Formula	Symmetry	Functional	Result
Y2ScSb2	P4/mbm	DFT (r2SCAN)	mean Y spin magnetic moment including the spin polarization it induces 0.26 μB; mean Sc spin magnetic moment including the spin polarization it induces 0.39 μB
Ac3Al2CrO9	P-3m1	r2SCAN+U	mean Cr spin magnetic moment including the spin polarization it induces 3 μB
VRuRhGe	I-4m2	DFT (r2SCAN)	mean V spin magnetic moment including the spin polarization it induces 1.02 μB
RbGd2CuSeS3	Cmcm	DFT (r2SCAN)	mean Gd spin magnetic moment including the spin polarization it induces 7 μB